1. ZrSnO4 [Cmmm, no. 65], 8 GPa: HSE06 first-shell Zr bond distance (max.) 2.076 Å, ΔV/V0 -3.458 %